DFT results

At the r2SCAN+U level, Na2TlNpBr6 in R3 shows a mean atoms-in-molecules (AIM) basin volume for Na of 10.0 Å3, a mean atoms-in-molecules (AIM) basin volume for Tl of 33.8 Å3, a mean atoms-in-molecules (AIM) basin volume for Np of 22.7 Å3 and a mean atoms-in-molecules (AIM) basin volume for Br of 43.5 Å3.

According to DFT-r2SCAN, Eu2IrGa3 in P63/mmc has a mean atoms-in-molecules (AIM) basin volume for Eu of 19.1 Å3, a mean atoms-in-molecules (AIM) basin volume for Ir of 24.8 Å3 and a mean atoms-in-molecules (AIM) basin volume for Ga of 18.6 Å3.

At the DFT-r2SCAN level, ScWMo in Imma shows a mean atoms-in-molecules (AIM) basin volume for Sc of 11.2 Å3, a mean atoms-in-molecules (AIM) basin volume for W of 22.8 Å3 and a mean atoms-in-molecules (AIM) basin volume for Mo of 20.7 Å3.

At the DFT-r2SCAN level, YbPtAl in Pnma shows a mean atoms-in-molecules (AIM) basin volume for Yb of 15.6 Å3, a mean atoms-in-molecules (AIM) basin volume for Pt of 33.1 Å3 and a mean atoms-in-molecules (AIM) basin volume for Al of 9.3 Å3.